* Ti3CuPt2 (P4/mmm): vdW-DF3-opt1 calculated energy gap 0.00 eV
* AgZn2AlSe4 (I-42m, tetragonal), (100)-oriented surface, 8.6 Å slab: GGA-PBEsol E_vac − E_VBM 5.75 eV
* Ru3Pt5 (P4/mmm, tetragonal), Ag(Ru) (site 2 of 2), x_Ag = 16.7%: GGA-PBEsol density of states within about 0.4 eV of the Fermi energy 1.278 states/eV per atom
* Rh2NiZn3 (P-3m1), Al substituting for Zn (next to 1 Ni, 7 Rh and 6 Zn), 1 in 18: PET-MAD-S 1.6 (machine-learned potential) substitutional energy -1.48 eV
* Na2Li2V4SeS7 (Cm, monoclinic): r²SCAN conduction-band effective mass 0.86 m_0
* GaAl5Sb6 (Pmm2, orthorhombic), Zn(Al) (site 2 of 3), substitution level 1/10: r²SCAN unit cell dimension a 4.356 Å, b lattice parameter 13.13 Å, unit-cell edge length c 6.145 Å, avg. dopant–NN distance (4 neighbors) 2.634 Å, ΔV_atom/V_atom -0.537 %
* Ag2CuPS4 (Aem2): HSE E_f -0.31 eV/atom
* TaCrAlC (P63mc, hexagonal), (10-10)-oriented surface, 5.1 Å slab: GGA-PBEsol γ_surf 2.89 J/m^2
* GeSi2 (P63/mmc, hexagonal), neutral V(Ge), supercell of 36 atoms: revPBE0 total spin moment ms of the cell 2 μ_B, largest on-site spin moment 0.198 μ_B
* In3SbTe2 (Immm, orthorhombic), (100)-oriented surface, 8.6 Å slab: SCAN+rVV10 density of states within about 0.2 eV of the Fermi energy 0.260 states/eV per atom
* ZrVTe4, 2D form: GAM work function Φ 4.88 eV
* CdHg2STe2 (Imm2, orthorhombic): GGA-PBEsol calculated energy gap 0.00 eV
* AuAg2In (I-4m2, tetragonal): GGA-PBEsol density of states within about 0.2 eV of the Fermi energy 0.295 states/eV per atom, avg. Fermi velocity vF 12.39 10⁵ m/s, G_Hill 25.40 GPa, Hill-averaged Young's modulus 71.02 GPa, C11 136.2 GPa, C12 99.12 GPa
* Sc4BiSb2 (I-42d, tetragonal), Ge(Sb), substitution level 1/8: GGA-PBEsol substitutional energy 0.25 eV
* TiRu2Ge (Fm-3m), (110) surface, 6.4 Å film: PET-OMAD-S (machine-learned potential) γ_surf 2.38 J/m^2
* FeCo2Ni2 (I4mm, tetragonal): mBEEF density of states within about 0.4 eV of the Fermi energy 0.826 states/eV per atom, spin polarisation near the Fermi level -65.08 %, largest on-site spin moment 2.847 μ_B
* Tl2HgSiSe4 (I-42m, tetragonal): r²SCAN calculated max. energy gap near EF 1.221 eV, calculated ε(lowest unoccupied) − ε(highest occupied) 1.221 eV
* AgCu2Al (Pm, monoclinic), Au(Ag) (next to 2 Ag, 5 Al and 5 Cu), x_Au = 25%: rSCAN density of states within about 0.4 eV of the Fermi energy 0.255 states/eV per atom
* KBa2TlI6 (R3, rhombohedral), neutral V(Ba) (site 2 of 2), supercell of 30 atoms: HSE calculated max. energy gap near EF 3.088 eV, calculated ε(lowest unoccupied) − ε(highest occupied) 1.634 eV
* RuNi2Al3 (P-3m1), neutral Al-on-Ru antisite, 36-atom cell, from the pure elements: r²SCAN (remark: doubtful) defect formation enthalpy ΔHf 1.43 eV
* TaCoNi (I4mm, tetragonal): GGA-PBEsol magnetization M 0.10 μ_B/atom
* ScAlGe, (100) surface slab, with a thickness of about 8 Å, orientation given in the ordered crystal's own axes: HSE calculated energy gap 0.00 eV
* Fe2CoPd3 (P4/mmm, tetragonal): GGA-PBEsol density of states within about 0.2 eV of the Fermi energy 0.853 states/eV per atom, spin polarisation near the Fermi level -67.55 %, G_Hill 93.42 GPa, Hill-averaged Young's modulus 242.6 GPa, C11 373.3 GPa, C12 75.92 GPa
* HfZrO4 (P-4m2, tetragonal), Ta(Hf), 25% Ta doping, +1.2% biaxial strain in the (001) plane: GGA-PBEsol unit cell dimension a 3.612 Å, unit-cell edge length c 5.079 Å, avg. dopant–NN distance (4 neighbors) 1.974 Å, ΔV_atom/V_atom -0.996 %